First-principles data

| formula | space group | case | observed | theory | remark | result |
|---|---|---|---|---|---|---|
| ordered Rb0.75Na0.25MgF3 | Im-3m | biaxially strained by +2.25% in the (111) plane | - | PET-OMat-S (machine-learned potential) | - | V/N 14.1 Å^3/atom |
| TiGeSi2O8 | P3m1 | at 5 GPa | - | PBEsol+U | - | directionally averaged hole effective mass (harmonic mean) 1.857 m₀ |
| ordered AlP0.4As0.6 | R3m | - | - | HSEsol | - | calculated Eg^dir 2.948 eV |
| ordered NbAs0.5P0.5 | Imm2 | shear strain of +4.5% between the [010] and [100] directions | - | rSCAN | - | calculated band-gap energy 0.00 eV |
| LiOH | P4/nmm | -2.4% [110] uniaxial strain, lateral dimensions fixed | - | PET-MAD-S 1.6+D3(BJ) (machine-learned potential) | - | E_strain 1.400 meV/atom; uniaxial stress (+ tensile, − compressive) -2.257 GPa |
| Ga2AlAs3 | Imm2 | +3% axial strain in the [010] direction | - | GFN1-xTB (tight binding) | without LO-TO splitting | top zone-centre optical mode 315 1/cm |
| grattarolaite (Fe3PO7) | R3m | - | - | LDA | not the ground state | calculated band-gap energy 0.17 eV |
| GaAl2As3 | P3m1 | - | - | PBE+D4 | - | V/N 22.9 Å^3/atom |
| ordered Hf0.5Zr0.5GeO4 | Cm | - | - | r2SCAN | - | electron effective mass m* 0.55 m₀ |
| PbBrI | F-43m | P = 4 GPa | - | PBEsol | - | lowest zone-centre optic mode frequency (negative when imaginary) 74.90 1/cm |
| Ge3C2 | Imm2 | - | - | rev-vdW-DF2 | - | ρ 5.667 g/cm³; mean nearest-neighbor separation 2.089 Å; lattice parameter a 2.999 Å; b 3.002 Å; c lattice constant 31.49 Å; mean radius of the first coordination shell around the germanium site 2.323 Å |
| LaCoO2Se | Pmm2 | - | - | PBEsol | - | formation enthalpy -1.87 eV/atom |
| K5SnAs3 | P21/c | - | - | mBJ | doubtful | directionally averaged hole effective mass (harmonic mean) 1.153 m₀ |
| CsCdBr3 | P63/mmc | - | - | r2SCAN | - | electron effective mass m* 0.36 m₀ |
| Na3LiZn2S4 | Imm2 | +0.8% uniaxial strain along [100] | - | r2SCAN | - | lattice parameter a 3.926 Å; b 8.505 Å; c lattice constant 11.84 Å; ρ 2.815 g/cm³; mean nearest-neighbor separation 2.477 Å; smallest first-neighbour distance of lithium 2.312 Å |
| ordered Hf0.5Zr0.5S2 | P-3m1 | biaxially strained by +4.5% in the (0001) plane | - | SevenNet-l3i5+D3(BJ) (machine-learned potential) | without LO-TO splitting | top zone-centre optical mode 331 1/cm |
| ordered CaTe0.5Se0.5 | P4mm | P4mm configuration, 33% heteroatomic pairs | - | PBE+D3(BJ) | - | calculated Eg^dir 1.542 eV |
| Sn3GeO4 | P21 | -3% biaxial strain in the (010) plane, other dimensions held | - | rev-vdW-DF2 | - | directionally averaged hole effective mass (harmonic mean) 1.098 m₀; E_strain 10.26 meV/atom; mean in-plane stress (negative in compression) -2.890 GPa |
| ordered Ga0.75Al0.25P0.75As0.25 | Cm | - | - | PBEsol+D3(BJ) | - | directionally averaged hole effective mass (harmonic mean) 0.221 m₀ |
| Co3Pd | Imm2 | moments aligned ferromagnetically | - | PBE | - | net magnetization 1.41 Bohr magnetons per atom |
| Sn3Si4Ge7 | R3m | biaxially strained by +0.8% in the (0001) plane | - | PET-MAD-S 1.6 (machine-learned potential) | - | E_strain 1.295 meV/atom; mean in-plane stress (negative in compression) 1.065 GPa |
| SrMg3 | P6_3/mmc | biaxially strained by +1.5% in the (0001) plane | - | r2SCAN | doubtful | E_strain 1.360 meV/atom |
| ordered LiCl0.2Br0.8 | I4/mmm | - | - | PBE | - | ρ 3.205 g/cm³; mean nearest-neighbor separation 2.644 Å; lattice parameter a 3.853 Å; c lattice constant 27.21 Å; mean bond length between the Li site and its 6 nearest neighbours 2.724 Å |
| AlV2O4 | Fd-3m | started as Fd-3m | - | HSE06 | - | maximum site-projected spin moment 2.241 μB |
| Ru2Ni | P4/nmm | biaxially strained by +2% in the (100) plane | - | PBEsol | - | V/N 12.8 Å^3/atom |
| Al2PBi | R3m | - | - | PET-OMAD-S (machine-learned potential) | - | V/N 25.5 Å^3/atom |
| YVO3 | Imma | - | YVO3 (phase not stated): ordered moment 1 μB (for V, C-type phase between 77 and 116 K, noncollinear, neutron scattering) | PBEsol | - | N(E) within ~0.2 eV of EF 0.533 states/eV per atom; spin polarization ratio near the Fermi energy 98.47 %; maximum site-projected spin moment 1.761 μB |
| HfScN2 | P4/nmm | - | - | r2SCAN | - | N(E) within ~0.2 eV of EF 0.219 states/eV per atom |
| ordered Zr0.25Ti0.75O2 | P2/m | - | - | PBE | - | V/N 11.2 Å^3/atom |
| ordered Sn0.25Si0.25Ge0.5 | P31m | biaxially strained by +3% in the (0001) plane | - | GFN1-xTB (tight binding) | - | V/N 26.7 Å^3/atom |
| MoPt | P-6m2 | biaxially strained by -2% in the (0001) plane | - | WC | doubtful | E_strain 23.16 meV/atom |
| PdPtSbI | P3m1 | - | - | r2SCAN | doubtful | c lattice constant 6.320 Å |